Calculations on La8GeSe7 (space group Fm-3m) with r2SCAN+rVV10 yield a V/N of 28.5 Å^3/atom. With r²SCAN, we obtain for the V-Fe-Zn compound VFeZn2 (space group #139) an elastic constant C11 of 249 GPa, an elastic constant C12 of 19.4 GPa, an elastic constant C13 of 94.5 GPa, an elastic constant C33 of 135 GPa, an elastic constant C44 of 112 GPa and an elastic constant C66 of 18.7 GPa.